Computed values

Formula	Symmetry	System	Method	Result
CuGeF₄	C2/c, No. 15	at 6 GPa	MACE-MPA-0 (machine-learned potential)	mean atomic volume 12.5 Å³/atom
Au₂Ca	P6/mmm, No. 191	-	PET-OMat-S (machine-learned potential)	C44 17.14 GPa; Poisson's ratio (Voigt–Reuss–Hill average) 0.385; polycrystalline P-wave velocity 2.690 km s⁻¹; S-wave velocity of the polycrystalline material 1.163 km s⁻¹; elastic-constant Debye temperature TD 137.2 K